Simulation summary

MoSeTe (R3m), +3% biaxial strain in the (0001) plane / rev-vdW-DF2 / lattice parameter along the a axis 3.528 Å / length of lattice vector c 19.83 Å / ρ 7.050 g cm⁻³ / average nearest-neighbor distance ⟨d_NN⟩ 2.630 Å / d_min(Mo–first shell) 2.574 Å / longest center-to-vertex distance in the Mo coordination polyhedron 2.742 Å
tetragonal LaW2Ge2C (#123) / DFT-r2SCAN / lattice parameter along the a axis 4.250 Å / length of lattice vector c 5.643 Å / ρ 10.82 g cm⁻³ / average nearest-neighbor distance ⟨d_NN⟩ 2.368 Å / mean Ge–neighbor distance (5 nearest neighbors) 2.614 Å
tetragonal Rb2MnI4 (#139) / DFT-HSE06 / lattice parameter along the a axis 5.841 Å / length of lattice vector c 18.18 Å / ρ 3.928 g cm⁻³ / average nearest-neighbor distance ⟨d_NN⟩ 3.125 Å / d_min(Rb–first shell) 3.691 Å / longest center-to-vertex distance in the Rb coordination polyhedron 4.147 Å
orthorhombic TlInZnSiTe4 (#23), [100] axis strained uniaxially by +0.5% / DFT-HSE06 / lattice parameter along the a axis 6.830 Å / length of lattice vector b 8.496 Å / length of lattice vector c 8.548 Å / ρ 6.181 g cm⁻³ / average nearest-neighbor distance ⟨d_NN⟩ 2.773 Å / d_min(Zn–first shell) 2.696 Å